Calculated properties

gaseous Co(allyl), name: (allyl)cobalt by B2GP-PLYP-D3(BJ)//ωB97X-D3(BJ) (remark: not checked against measurements; a ground state's spin is unsure; an electronic state is unsure) → EA (adiabatic) 0.05 eV, VDE (anion) 0.16 eV
pristine TiN(100), reaction MoO2Cl2 → MoO2Cl* + Cl* at a full inhibitor layer of aniline (bound by aniline → C6H6N* + ½ H2; 4.5 per nm²), less one molecule per cell,, 10 Pa gas pressure, 1.78 nm² cell by transition-state theory on optB88-vdW//r2SCAN+rVV10 (remark: not checked against measurements; with estimated vibrations) → activation energy for reaction out of the adsorbed state from the Arrhenius equation at 400 °C 0.75 eV, log10 of the rate constant from the adsorbed state in s⁻¹ at 400 °C 7.6, common logarithm of the rate coefficient for the reverse process (per second) at 400 °C 12.2, log10(forward TOF / s⁻¹) at 400 °C, without the back reaction 4.2
C dangling bond (backed by three Si, a C adatom over a second-layer C) near the interface of nitrided SiO2 on the polar faces of 4H-SiC, 0.5 Å into the amorphous SiO2 from interface 1, the Si face, (0001), of 4H-SiC against nitrided SiO2, total charge +1, reaction: C-H + H on an anion → bare C + H2 by HSE06 hybrid DFT (remark: one path at one site in one model; the bonds that change differ from those named; an end point may not be fully relaxed; the path dips below its start; the reactants have a lower arrangement; this method missed its lab check) → energy of the initial state relative to the neutral dangling bond alone, H2 in the gas and a hole at the valence edge of 4H-SiC -2.81 eV
gas-phase reaction Lu(OiPr)3 → Lu(OiPr)2 + OiPr by ωB97M(2)//PBE0-D3(BJ) (remark: not checked against measurements) → DH_298 (bond dissociation enthalpy) 441.0 kJ mol⁻¹
amorphous Al2O3 with 7.2 OH per nm², reaction O-H* + MoO2Cl2 → O-MoO2Cl* + HCl at a full inhibitor layer of hexafluoroacetylacetone (enol) (bound by Hhfac + OH* → C5HO2F6* + H2O; 2.7 per nm²), less one molecule per cell,, 1.11 nm² cell, gas at 10 Pa by transition-state theory on optB88-vdW//r2SCAN+rVV10 (remark: not checked against measurements; one patch of a glass that a learned potential made; the slab has a lower form; with estimated vibrations) → activation energy for reaction out of the adsorbed state from the Arrhenius equation at 400 °C 0.72 eV, log10 of the rate constant from the adsorbed state in s⁻¹ at 400 °C 7.8, common logarithm of the rate coefficient for the reverse process (per second) at 400 °C 11.1, log10 of the reaction probability at 400 °C -6.2
TiBr4 + Si2H6 → TiHBr3 + SiH3SiH2Br (gas-phase ligand exchange) by ωB97X-D3(BJ) → ΔS of reaction at 1 bar and 298 K 35.7 J/(mol K), ΔZPE_rxn -1.7 kJ mol⁻¹
zinc-blende GaAs (F-43m), F on As's site, in its lowest form at each charge by DD-r2SCAN → lowest eigenvalue of the elastic dipole tensor in charge state 0 (positive for lattice expansion) -12.5 eV, intermediate eigenvalue of the elastic dipole tensor in charge state 0 (positive for lattice expansion) -7.1 eV, highest principal component of the elastic dipole tensor, P_max (charge state 0, positive for expansion of the host) 1.8 eV
monoclinic HfO2 (P21/c), C on O's site next to Ta on Hf's site, charge +3, at a 3-fold site of O, C1 symmetry, local vibrational mode: the only one, mainly a stretch of Ta-C by RPBE at r2SCAN's lattice (remark: its lab check passed, but had no case like this; the structure may be metastable in r2SCAN) → harmonic vibrational wavenumber 909 cm-1
Si(001)-(2×1) surface terminated with hydrogen except at the reaction site, band of the Ge-H stretch of GeH bonded to Cl and two Si (one mode per cell) at the reacting site before the step Cl* + H* → HCl(g) (with one atom from each of two neighbouring top atoms that aren't dimerised (GeH-Cl and GeH-H); each site atom also has an outer H), in-plane cell area of 2.4 nm² by rev-vdW-DF2 (remark: not checked against measurements) → surface-normal component of the infrared intensity per cell 0.2 km/mol
monoclinic P21/c Hf0.5Zr0.5O2 with 12.5% cation-site B doping and 3.12% of O sites vacant for charge compensation, 0 GPa, Hf14Zr14B4O62 quasirandom supercell, single configuration by DFT (PBEsol) (remark: not checked against measurements) → tr(ε∞)/3 4.77
α-cristobalite SiO2(101) with 4.9 single silanols per nm², etch step (*CH2)(*O)2SiF + H2O(g) → (*CH2)(*O)SiF(OH) + *OH (H2O breaking the Si-O back bond; CH2 in place of one of the site's O neighbours), 1.63 nm² cell by transition-state theory on rev-vdW-DF2//r2SCAN+rVV10 (remark: r2SCAN+rVV10 missed its lab check on barriers; a higher saddle may lie on the way) → log10 of the rate of passage through the TS in s⁻¹ per free site from the gas-phase reactant at 1 Torr and 25 °C -15.9, log10 of the rate of passage through the TS in s⁻¹ per free site from the gas-phase reactant at 1 Torr and 250 °C -8.5, log10 of the rate of passage through the TS in s⁻¹ per free site from the gas-phase reactant at 1 Torr and 600 °C -4.4, common logarithm of the rate coefficient in s⁻¹ for crossing the barrier from the adsorbed state at 25 °C -15.0, common logarithm of the rate coefficient in s⁻¹ for crossing the barrier from the adsorbed state at 250 °C -3.7, common logarithm of the rate coefficient in s⁻¹ for crossing the barrier from the adsorbed state at 600 °C 2.3
electron-capture-induced dissociation of vapor-phase As(CF3) into CF3 and As⁻ by ωB97M-V//ωB97X-D3(BJ) (remark: not checked against measurements) → thermochemical onset at 0 K 1.61 eV
amorphous indium-gallium oxide (3:1 In:Ga), In atom (bonded to 6 O at 2.09 to 2.39 Å), melt-quench model no. 1, without defects by r2SCAN with semicore states (remark: such values missed their lab check, which had only other elements; a learned potential made the glass) → ¹¹⁵In nuclear quadrupole coupling constant (C_Q) 332 MHz
dissociative electron capture by gaseous MoH2F4 to give MoH2F3⁻ and atomic fluorine by r2SCAN-D4//ωB97X-D3(BJ) (remark: not checked against measurements) → thermochemical onset at 0 K 1.98 eV
amorphous In-Zn oxide (In:Zn = 1:2), O atom (bonded to 1 In and 3 Zn; 2.83 Å from the defect) at an O vacancy (charge +2; the missing O was bonded to 2 In and 2 Zn; nearest metals In at 2.2 Å, Zn at 2.3 Å, Zn at 2.4 Å, In at 2.6 Å and Zn at 3.4 Å) by LAK on r2SCAN geometries (remark: such values missed their lab check; a learned potential made the glass; includes a lasting rearrangement of the glass) → C_Q (e²qQ/h) of ¹⁷O 1.93 MHz
Al(CH3)3F* dissociation to Al(CH3)2F* + CH3* on RuAl(100)-Al by optB88-vdW//rev-vdW-DF2 (remark: this method puts whole depositions too far uphill) → surface reaction energy ΔE, each adsorbate in its own cell -0.26 eV
a-InGaZnO (In:Ga:Zn = 1:2:1), In atom (neighbours O at 2.07, 2.19, 2.19, 2.20 and 2.21 Å; nearest metal Zn at 3.06 Å; 2.4 Å from the defect) at an O vacancy holding one H (charge 0; as H on metal; the missing O was bonded to 2 In and 1 Ga; nearest metals Zn at 1.7 Å, Ga at 1.9 Å, In at 2.4 Å, In at 2.5 Å and In at 3.8 Å) by r2SCAN meta-GGA (remark: a learned potential made the glass; it may ionize in a larger cell; this form is never the stable one in HSE06) → integrated s spin density within the atom's PAW sphere 0.004 electrons, spin-up minus spin-down p occupancy of the atom's PAW sphere 0.001 electrons, atomic d spin population ρd within the PAW radius 0.001 electrons
polar orthorhombic HfO2 (space group 29) with cation-site Be at 9.38% and compensating O vacancies on 4.69% of the O sublattice, at zero stress, single quasirandom Hf29Be3O61 supercell without domain walls, tensor axes: 1 long axis, 3 along P (P = 0 in fluorite) by HSE06 hybrid DFT (remark: not checked against measurements; the polar phase is strongly distorted; a more distorted form of the stress-free polar phase is lower) → piezoelectric coefficient d33 -1.1 pm/V, piezoelectric coefficient d31 -3.0 pm/V, piezoelectric coefficient d32 -1.6 pm/V, piezoelectric coefficient d15 -1.5 pm/V, piezoelectric coefficient d24 6.9 pm/V, d33,f with in-plane substrate clamping, along c -2.34 pm/V
one iodine atom incorporated on the titanium sublattice of C54-type TiSi2 at 4.7 Å below the silicon-terminated (111) face, lattice parameters a < b < c by rev-vdW-DF2 (remark: this method missed its lab check on pure metals; the clean surface is partly reconstructed) → I-for-Ti substitutional energy with μ(I) = E(HI, gas) − ½E(H2, gas) and μ(Ti) = E(solid Ti) per atom 6.36 eV
gaseous In(SiH3)3, name: tris(silyl)indium by ωB97M-V without VV10//ωB97X-D3(BJ) (remark: not checked against measurements) → orientationally averaged static electronic polarizability 21.1 Å3
gaseous InCl2I, name: dichloroiodoindium by ωB97M-V//ωB97X-D3(BJ) (remark: not checked against measurements) → ionisation energy (vertical) 10.17 eV, adiabatic IE 9.66 eV, EA (adiabatic) 2.43 eV
4H-SiC (P63mc), S on Si's site, on the quasi-cubic site of Si, net spin 0 μB at charge +2 and 1 μB at charge +1 by HSE06 + one-dimensional multiphonon theory (remark: the same atoms are lower as another defect; the carrier changes its orbital on the way; such values missed their lab check badly, and real capture can be far faster) → direct multiphonon hole capture cross-section at 300 K, charge state +1 2.4e-20 cm², direct multiphonon hole capture cross-section at 150 K, charge state +1 1.8e-21 cm², direct multiphonon hole capture cross-section at 450 K, charge state +1 1.3e-19 cm², Cp (300 K, direct multiphonon capture, defect charge q = +1 before capture) 2.2e-13 cm³/s, activation energy of the hole capture cross section near 300 K for charge state +1 0.10 eV
bare Cu(111) slab, O atom (bonded to C and Si) of intact adsorbed Si(nPr)(OMe)3, coverage = 0.67/nm2 by RPBE ΔSCF on r2SCAN+rVV10 geometries (remark: its lab check passed, but had no case like this) → EB(O 1s) (EF = 0, calibrated to one experimental line) 532.91 eV
GaN (P6_3mc), B4 structure, tensile axis ∥ [2-1-10], uniaxial stress state by HSE06 on r2SCAN geometries (remark: the same calculation in r2SCAN missed its lab check) → ideal tensile strength estimated at the r2SCAN peak strain 40.4 GPa
alpha-N4Si3 (P31c), Re_Si, Wyckoff 6c, CN = 4 (N), d_avg = 1.74 Å by r2SCAN meta-GGA (remark: this charge state isn't settled) → nearest-neighbour distance dNN of Re (neighbour: N), charge -3 2.06 angstrom, rhenium displacement from the lattice site in the -3 charge state 0.49 angstrom, nearest-neighbour distance dNN of Re (neighbour: N), charge -4 2.05 angstrom, rhenium displacement from the lattice site in the -4 charge state 0.64 angstrom
an As dangling bond (backed by three Ga) with added H near the interface of HfO2 on GaAs(110), 0.9 Å into the GaAs from interface 1, the upper (110) face of GaAs against HfO2 by HSE06 hybrid DFT (remark: one site in one model) → total spin magnetisation in charge state 0 0.00 Bohr magnetons
P3Pd (Im-3), r2SCAN-relaxed structure by HSE06 hybrid DFT → ρ₀ × λ, isotropic constant electron mean free path 25.8 ×10⁻¹⁶ Ω m²
MoO2Cl2 adsorbate on a clean AlN(10-10) substrate, coverage 1.08 per nm², reacted: split into MoO2Cl (on Al and N) and Cl (on Al), 1 Mo-Cl bond opened by rev-vdW-DF2//r2SCAN+rVV10 (remark: not checked against measurements; other products may be lower) → adsorption energy of the reacted state relative to the gas-phase molecule (negative if exothermic) -4.36 eV
amorphous phase of InGaZnO4 (3 K/ps quench), O atom (bonded to 1 Ga and 3 Zn; 3.05 Å from the defect) at an O vacancy holding one H (charge +1; as H on metal; the missing O was bonded to 2 In and 1 Zn; nearest metals Zn at 1.8 Å, In at 2.1 Å, In at 2.1 Å, Ga at 3.3 Å and Zn at 3.5 Å) by HSE06 on r2SCAN geometries (remark: such values missed their lab check; a learned potential made the glass) → C_Q (e²qQ/h) of ¹⁷O -2.63 MHz
the reaction Ru(acac)2(CO)2* → Ru(CH3C(O)CC(CH3)O)(acac)(CO)2* + H* on Ru/Si-terminated CsCl-type RuSi(110), acac: acetylacetonate by harmonic transition-state theory on optB88-vdW//rev-vdW-DF2 (remark: the same calculation in rev-vdW-DF2 missed its lab check on barriers) → log10 of the forward rate constant in s⁻¹ at 200 °C 2.2, log10 of the forward rate constant in s⁻¹ at 300 °C 3.9, log10 of the forward rate constant in s⁻¹ at 400 °C 5.1, common logarithm of the rate constant of the back reaction in s⁻¹ per site, at 300 °C and unit coverages -4.6, log10 γ at 300 °C, γ = reaction probability per gas-surface collision -7.8
one CH4 molecule on free-standing graphene with a six-atom hole (one ring) whose 6 rim atoms are replaced by O by r2SCAN+rVV10 (remark: r2SCAN+rVV10 missed its lab check on the few such cases measured) → saddle-point energy for passage through the sheet, referenced to the gas phase 0.74 eV, ΔE_ads in the physisorption well (negative when bound) -0.149 eV, activation energy for permeation from the physisorbed state 0.89 eV
a-InGaZnO (In:Ga:Zn = 3:2:1), In atom (with a share of the trapped electrons; neighbours O at 2.16, 2.18, 2.20, 2.22 and 2.33 Å; nearest metal Zn at 3.13 Å; 1.8 Å from the defect) at an O vacancy (charge 0; the missing O was bonded to 2 In and 1 Ga; nearest metals In at 1.7 Å, In at 1.8 Å, Ga at 2.4 Å, In at 3.0 Å and Ga at 3.4 Å) by HSE06 ΔSCF on r2SCAN geometries (remark: not checked against measurements; a learned potential made the glass) → core-electron binding energy shift ΔCEBE of In 3d from the In mean in the defect-free film -0.40 eV